Computed values

We ran LAK on r2SCAN geometries on an In atom (bonded to 6 O; 2.23 Å from the defect) at an O vacancy (charge +2; the missing O was bonded to 3 In and 1 Zn; nearest metals In at 2.2 Å, Zn at 2.3 Å, In at 2.4 Å, In at 2.6 Å and Ga at 3.1 Å) in InGaZnO4 in the amorphous phase (remark: such values missed their lab check, which had only other elements; a learned potential made the glass) and found that its quadrupole coupling C_Q of ¹¹⁵In is 302 MHz.